- BaMg4P [Cmmm, orthorhombic]: r²SCAN volume per atom 25.9 Å^3/atom
- NaPd2S3 [P-3m1, trigonal]: r2SCAN+rVV10 ρ_calc 4.64 g/cm^3, cohesive energy Ec 3.83 eV atom⁻¹
- Al4As2O9 [Pbam, orthorhombic]: r²SCAN ρ_calc 3.95 g/cm^3, E_compound − E_competing phases -3 meV atom⁻¹, cohesive energy Ec 5.68 eV atom⁻¹
- Mg6CoGe2H6 [Immm, orthorhombic]: r²SCAN formation energy per atom -0.28 eV atom⁻¹
- NaAlGeO4 [I-4, tetragonal]: r²SCAN maximum electromechanical coupling coefficient k_t² 5.7 %, maximum longitudinal piezoelectric coefficient d33 8.6 pC/N, maximum longitudinal piezoelectric stress coefficient 0.55 C m⁻², highest e31,f of a substrate-clamped film 0.82 C m⁻², largest g33 over all crystal orientations 148.7 mV m/N, (e31,f²/ε)_max 10.7 GPa
- PrNi2Ge2 [I4/mmm, tetragonal]: r²SCAN (remark: 4f moments left out) net magnetic moment μ 0.00 Bohr magnetons per atom
- Y2Br3Cl3 [R3, rhombohedral]: HSE06 calculated smallest valence-to-conduction band separation at the same k-point 5.54 eV
- Ti6Si2B [P-62m]: r²SCAN ρ_calc 4.48 g/cm^3, E_compound − E_competing phases -20 meV atom⁻¹, cohesive energy Ec 5.54 eV atom⁻¹, electronic DOS g(EF) 0.52 per eV per atom
- Ti2AlB2 [P-6m2, hexagonal]: r2SCAN+rVV10 formation energy per atom -0.84 eV atom⁻¹
- NaMgSbO4 [Imma, orthorhombic]: r²SCAN net magnetic moment μ 0.00 Bohr magnetons per atom
- Mg3Pd [Fm-3m, cubic]: r²SCAN net magnetic moment μ 0.00 Bohr magnetons per atom
- PtAu3Si [Cm]: r²SCAN volume per atom 17.8 Å^3/atom
- LuMnC2 [Pnma]: a learned potential, quasi-harmonic to first order, on a structure that the potential relaxed and DFT didn't direction-averaged linear CTE at room temperature (MLIP) 9.0 ×10⁻⁶ K⁻¹, mean linear thermal expansion coefficient from 300 to 1000 K predicted by a machine-learning potential 10.7 ×10⁻⁶ K⁻¹, average Grüneisen parameter at room temperature from a machine-learning potential 1.68, (∂P/∂T)_V at room temperature from a machine-learned interatomic potential 4.86 MPa/K, axial thermal expansivity along a at room temperature using a machine-learned force field -3.5 ×10⁻⁶ K⁻¹, linear thermal expansion coefficient along the b axis at room temperature from a machine-learned potential 16.7 ×10⁻⁶ K⁻¹
- NaLaPd4 [F-43m, cubic]: r²SCAN electrical resistivity at 300 K 55.5 μΩ-cm
- CdNiBr4 [R-3m, rhombohedral]: r2SCAN+rVV10 (remark: the magnetic order is undecided) net magnetic moment μ 0.33 Bohr magnetons per atom
- ScCuSn [P63mc, hexagonal]: PBEsol, Reuss's bound at 300 K Reuss-averaged bulk modulus at room temperature (PBEsol) 89.6 GPa
- NaSnAs [P63mc, hexagonal]: r2SCAN+rVV10 lowest optical phonon frequency at Γ 37 cm-1, maximum zone-center phonon frequency with LO-TO splitting 228 cm-1
- Ag4SbSe4Br [I-4]: r2SCAN with spin-orbit coupling r²SCAN spin-splitting energy ΔE at the VBM 5 meV, αR (VBM, r2SCAN) 0.14 eV Å, fraction of the valence-band-edge spin texture along a single axis (r2SCAN) 90 %, overall single-axis fraction of the VBM spin texture (r2SCAN) 81 %, r²SCAN spin-splitting energy ΔE at the CBM 0.000 meV
- β-CuSCN [P63mc, hexagonal]: r²SCAN r2SCAN electronic dielectric constant 4.59
- Na2CdCl4 [Pbam, orthorhombic]: r2SCAN+rVV10 ρ_calc 3.10 g/cm^3, E_compound − E_competing phases 3 meV atom⁻¹, cohesive energy Ec 3.10 eV atom⁻¹
- LiWN2 [P63/mmc]: r²SCAN formation energy per atom -0.69 eV atom⁻¹
- LiIn(TeO3)2 [P3, trigonal]: r²SCAN formation energy per atom -1.45 eV atom⁻¹
- PbCl2-type SrF2: HSE06 calculated band-gap energy 9.42 eV
- Rh2PdH2 [I-4m2, tetragonal]: r²SCAN volume per atom 10.1 Å^3/atom